Q: What does r2SCAN shifted to the HSE06 gap give for Sc3Ga5O12 (Ia-3d)?
A: The E_onset (direct absorption, α = 10/μm) is 6.18 eV, the coefficient of direct absorption for 589 nm light is 0.00 per μm and the ideal solar cell efficiency η (thickness L = 0.5 μm, direct absorption) is 0.0 %.

Task: estimate the r2SCAN+U shifted to the HSE06 gap result for Eu1 Mn1 O3 Rb1 (Cmcm).
Answer: E_onset (direct absorption, α = 10/μm) 1.75 eV and ideal solar cell efficiency η (thickness L = 0.5 μm, direct absorption) 25.4 %

Task: estimate the r2SCAN shifted to the HSE06 gap result for PuO2 (Fm-3m).
Answer: E_onset (direct absorption, α = 10/μm) 3.41 eV, coefficient of direct absorption for 589 nm light 0.00 per μm and ideal solar cell efficiency η (thickness L = 0.5 μm, direct absorption) 1.9 %

Task: estimate the r2SCAN shifted to the HSE06 gap result for Ba1 F6 Rb1 Rh1 (F-43m).
Answer: E_onset (direct absorption, α = 10/μm) 8.02 eV, coefficient of direct absorption for 589 nm light 0.00 per μm and ideal solar cell efficiency η (thickness L = 0.5 μm, direct absorption) 0.0 %

Q: What does r2SCAN+rVV10 shifted to the HSE06 gap give for Cl6 Gd1 K2 Na1 (Fm-3m)?
A: The E_onset (direct absorption, α = 10/μm) is 7.40 eV, the coefficient of direct absorption for 589 nm light is 0.00 per μm and the ideal solar cell efficiency η (thickness L = 0.5 μm, direct absorption) is 0.0 %.

Q: What does r2SCAN+rVV10 shifted to the HSE06 gap give for Br6 Ca1 Ge1 Rb2 (Fm-3m)?
A: The E_onset (direct absorption, α = 10/μm) is 4.30 eV, the coefficient of direct absorption for 589 nm light is 0.00 per μm and the ideal solar cell efficiency η (thickness L = 0.5 μm, direct absorption) is 0.0 %.

Q: What does r2SCAN shifted to the HSE06 gap give for Cs2NiFe(CN)6 (Fm-3m)?
A: The E_onset (direct absorption, α = 10/μm) is 7.28 eV, the coefficient of direct absorption for 589 nm light is 0.00 per μm and the ideal solar cell efficiency η (thickness L = 0.5 μm, direct absorption) is 0.0 %.

Q: What does r2SCAN shifted to the HSE06 gap give for Cs2 F6 Rb1 Sc1 (Fm-3m)?
A: The E_onset (direct absorption, α = 10/μm) is 9.31 eV, the coefficient of direct absorption for 589 nm light is 0.00 per μm and the ideal solar cell efficiency η (thickness L = 0.5 μm, direct absorption) is 0.0 %.

Task: estimate the r2SCAN shifted to the HSE06 gap result for Na6 O9 Se2 (Fm-3m).
Answer: E_onset (direct absorption, α = 10/μm) 6.20 eV, coefficient of direct absorption for 589 nm light 0.00 per μm and ideal solar cell efficiency η (thickness L = 0.5 μm, direct absorption) 1.8 %

Q: What does r2SCAN+rVV10 shifted to the HSE06 gap give for elpasolite Cs2LiGdBr6?
A: The E_onset (direct absorption, α = 10/μm) is 6.29 eV, the coefficient of direct absorption for 589 nm light is 0.00 per μm and the ideal solar cell efficiency η (thickness L = 0.5 μm, direct absorption) is 0.0 %.

Q: What does r2SCAN shifted to the HSE06 gap + spin-orbit coupling give for cubic bismuth pyrostannate?
A: The E_onset (direct absorption, α = 10/μm) is 4.11 eV, the coefficient of direct absorption for 589 nm light is 0.00 per μm and the ideal solar cell efficiency η (thickness L = 0.5 μm, direct absorption) is 0.4 %.

Q: What does r2SCAN+U shifted to the HSE06 gap give for Ag1 F6 Fe1 Rb2 (Fm-3m)?
A: The E_onset (direct absorption, α = 10/μm) is 4.65 eV, the coefficient of direct absorption for 589 nm light is 0.00 per μm and the ideal solar cell efficiency η (thickness L = 0.5 μm, direct absorption) is 0.1 %.

Q: What does r2SCAN+U shifted to the HSE06 gap give for spinel cadmium ferrite (Fd-3m)?
A: The E_onset (direct absorption, α = 10/μm) is 3.58 eV, the coefficient of direct absorption for 589 nm light is 0.00 per μm and the ideal solar cell efficiency η (thickness L = 0.5 μm, direct absorption) is 1.4 %.

Task: estimate the r2SCAN+U shifted to the HSE06 gap result for Cl3 Fe1 Mn7 O10 (Fm-3m).
Answer: E_onset (direct absorption, α = 10/μm) 3.67 eV, coefficient of direct absorption for 589 nm light 0.00 per μm and ideal solar cell efficiency η (thickness L = 0.5 μm, direct absorption) 4.5 %

Q: What does r2SCAN shifted to the HSE06 gap give for Co1 H6 Mg1 Na1 (F-43m)?
A: The E_onset (direct absorption, α = 10/μm) is 6.80 eV, the coefficient of direct absorption for 589 nm light is 0.00 per μm and the ideal solar cell efficiency η (thickness L = 0.5 μm, direct absorption) is 0.0 %.

Task: estimate the r2SCAN+U shifted to the HSE06 gap result for Ag1 Ce1 Cs2 I6 (Fm-3m).
Answer: E_onset (direct absorption, α = 10/μm) 5.50 eV, coefficient of direct absorption for 589 nm light 0.00 per μm and ideal solar cell efficiency η (thickness L = 0.5 μm, direct absorption) 0.0 %